Si0.5Ge0.5(100), with OH on each dimer's Si and H on its Ge, on alternate sides of the row, band of the Si-O stretch of OH bonded to Si (mixed with the motion of the slab's own bonds; bend of OH bonded to Si; the higher in wavenumber of 2 such; one mode per cell), lateral cell size 1.2 nm²
functional: DFT-PBEsol
remark: not checked against measurements; one random arrangement of the alloy; rough, from few k-points
infrared intensity (per cell, summed over both in-plane directions): 3.0 km/mol